We ran r2SCAN on potassium diffusing by the vacancy mechanism in hexagonal Hf (hafnium metal) in P6_3/mmc (substituting for Hf, as a complex with a vacant Hf site) and found that its magnetic moment of K (in the lowest state) is 0 μB, its relaxation volume (in the lowest state) is 1.0 Å³ and its shortest K-Hf distance (in the lowest state) is 3.00 Å.